First-principles data

We ran HSE06 on Cl at the Se position (site 2 of 2) in ordered CdSe0.75Te0.25 (P-4m2) (site fraction 1/12) and found that its calculated largest spacing between adjacent energy levels near the Fermi level is 1.123 eV and its calculated electronic gap between occupied and empty levels is 0.000 eV.